Calculated properties

| formula | symmetry | case | method | remark | result |
|---|---|---|---|---|---|
| aluminum fluoride | - | primary F recoil, α-AlF3, 2-fold coordinated by Al, 176-atom supercell at 0 K, recoil along [-0.74 -0.26 1 0.58], 97° from the nearest bond direction, impact parameter 0.1 Å to the F atom 2.9 Å ahead, single trajectory at 24.8 eV recoil energy | r²SCAN | not checked against measurements | energy stored in the relaxed damage 5.54 eV |
| gallium antimonide | F-43m | primary Sb recoil, PKA coordinated by 4 Ga, 144-atom supercell, 0 K, recoil direction [1 0.08 0.09], 55° from the direction to a bonded neighbor, impact parameter 1.6 Å with the Ga atom 4.8 Å ahead | r2SCAN molecular dynamics | not checked against measurements; the atoms were still rearranging at a trajectory's end | energy stored in the relaxed damage (after a recoil of 13.1 eV) 1.40 eV |
| SiO2 | - | recoiling O atom, α-quartz structure, bonded to 2 Si, 180-atom cell at 0 K, kicked about 3° off [10-10], 28° from pointing at a bonded neighbour, on a line that passes 0.8 Å from the Si atom 1.4 Å ahead, one trajectory after a recoil of 35.7 eV | HSE06 on r2SCAN geometries | not checked against measurements | energy stored in the relaxed damage 5.62 eV |
| AlAs | F-43m | recoiling As atom, bonded to 4 Al, 144-atom cell at 0 K, kicked along [-0.08 -1 -0.75], 33° from pointing at a bonded neighbour, on a line that passes 0.6 Å from the As atom 4.0 Å ahead, one trajectory after a recoil of 46.9 eV | PBEsol on r2SCAN geometries | not checked against measurements | energy stored in the relaxed damage 10.82 eV |
| ordered In0.5Ga0.5As | - | primary In recoil, CuAu-type ordered zincblende, As_4 first-neighbour shell, 144 atoms, T = 0 K, direction [-0.52 -0.3 1] at 24° to the closest bond, passing 1.1 Å from the As atom 2.4 Å ahead, one MD run with a 17.2 eV recoil | RPBE on r2SCAN geometries | not checked against measurements | energy stored in the relaxed damage 4.36 eV |